First-principles data

1. amorphous SiO2 with 4.1 OH/nm², reaction [C7H17NO2Si]H* + Ru(EtCp)2 → [C7H17NO2Si]Ru(EtCp)* + EtCpH (Ru(EtCp)2 = bis(ethylcyclopentadienyl)ruthenium) at a full inhibitor layer of (3-aminopropyl)triethoxysilane (bound by APTES + H* → SiC7H18NO2* + C2H6O; 1.4 per nm²), in-plane cell area 1.45 nm², pressure of the gas 10 Pa: transition-state theory on HSE06-D3(BJ)//r²SCAN+rVV10 (remark: not checked against measurements; an unconfirmed saddle; one patch of a glass that a learned potential made; the slab has a lower form; with estimated vibrations) log10 of the forward rate constant from the adsorbed state (s⁻¹) at 250 °C -15.9
2. amorphous Si3N4 surface with 4.3 NH2 nm⁻² and 4.3 NH nm⁻², reaction N-H* + HfI4 → N-HfI3* + HI at a full inhibitor layer of acetylacetone (enol) (bound by Hacac + NH2* → C5H7O2* + NH3; 3.4 per nm²), in-plane cell area 1.16 nm², pressure of the gas 10 Pa: transition-state theory on optB88-vdW//r²SCAN+rVV10 (remark: not checked against measurements; from a constrained structure, not a true saddle; its edge-sharing tetrahedra may be unusually reactive; one patch of a glass that a learned potential made; other bonds change too; the slab has a lower form; with estimated vibrations) log10 of the forward rate constant from the adsorbed state (s⁻¹) at 250 °C -41.4
3. amorphous Ta2O5 with 4.7 OH/nm², reaction Ru(acac)2(CO)2 → Ru(acac)(CO)2* + acac* (Ru(acac)2(CO)2 = bis(acetylacetonato)dicarbonylruthenium), in-plane cell area 1.27 nm², pressure of the gas 10 Pa: transition-state theory on HSE06-D3(BJ)//r²SCAN+rVV10 (remark: r2SCAN+rVV10 missed its lab check on sticking probabilities; crowded by its periodic images; from a constrained structure, not a true saddle; one patch of a glass that a learned potential made; the slab has a lower form; with estimated vibrations) log10 of the forward rate constant from the adsorbed state (s⁻¹) at 250 °C -3.5
4. W(110) (clean surface), reaction Hf(NMe2)4 → Hf(NMe2)3* + NMe2* (Hf(NMe2)4 = tetrakis(dimethylamido)hafnium) at a full inhibitor layer of trimethoxy(phenyl)silane (bound by SiPh(OMe)3 → SiC9H13O3* + ½ H2; 1.3 per nm²), in-plane cell area 1.48 nm², pressure of the gas 10 Pa: transition-state theory on rev-vdW-DF2//r²SCAN+rVV10 (remark: not checked against measurements; with estimated vibrations) log10 of the forward rate constant from the adsorbed state (s⁻¹) at 250 °C -2.8
5. amorphous MoO3 slab with a surface OH density of 4.1 per nm², modeling the native oxide on molybdenum, reaction [C6H5N]H* + MoO2Cl2 → [C6H5N]MoO2Cl* + HCl at a full inhibitor layer of aniline (bound by aniline + OH* → C6H6N* + H2O; 2.7 per nm²), less one molecule per cell,, in-plane cell area 1.46 nm², pressure of the gas 10 Pa: transition-state theory on rev-vdW-DF2//r²SCAN+rVV10 (remark: not checked against measurements; a structure isn't fully relaxed; from a constrained structure, not a true saddle; one patch of a glass that a learned potential made; with estimated vibrations) log10 of the forward rate constant from the adsorbed state (s⁻¹) at 400 °C 1.5
6. amorphous HfO2 with 6.7 OH/nm², reaction [C6H5N]H* + Ru(EtCp)2 → [C6H5N]Ru(EtCp)* + EtCpH (Ru(EtCp)2 = bis(ethylcyclopentadienyl)ruthenium) at a full inhibitor layer of aniline (bound by aniline + OH* → C6H6N* + H2O; 4.2 per nm²), less one molecule per cell,, in-plane cell area 1.19 nm², pressure of the gas 10 Pa: transition-state theory on ωB97M-V//r²SCAN+rVV10 (remark: not checked against measurements; one patch of a glass that a learned potential made; with estimated vibrations) log10 of the forward rate constant from the adsorbed state (s⁻¹) at 250 °C -17.5
7. Ru(0001) (clean surface), reaction Hf(NEtMe)4 → C12H31HfN4* + H* (by C-H scission; Hf(NEtMe)4 = tetrakis(ethylmethylamido)hafnium) at a full inhibitor layer of butylphosphonic acid (bound by BuPO3H2 → PC4H10O3* + ½ H2; 5.7 per nm²), less one molecule per cell,, in-plane cell area 1.57 nm², pressure of the gas 10 Pa: transition-state theory on rev-vdW-DF2//r²SCAN+rVV10 (remark: not checked against measurements; from a constrained structure, not a true saddle; the reference layer relaxed to a lower form; with estimated vibrations) log10 of the forward rate constant from the adsorbed state (s⁻¹) at 250 °C -25.9
8. amorphous Al2O3 with 7.2 OH/nm², reaction [C5H7O2]* + MoCp2H2 → H* + [C5H7O2]MoH(C5H5)2 (MoCp2H2 = bis(cyclopentadienyl)dihydridomolybdenum) at a full inhibitor layer of acetylacetone (enol) (bound by Hacac + OH* → C5H7O2* + H2O; 3.6 per nm²), in-plane cell area 1.11 nm², pressure of the gas 10 Pa: transition-state theory on optB88-vdW//r²SCAN+rVV10 (remark: not checked against measurements; from a constrained structure, not a true saddle; one patch of a glass that a learned potential made; the slab has a lower form; with estimated vibrations) log10 of the forward rate constant from the adsorbed state (s⁻¹) at 250 °C -70.7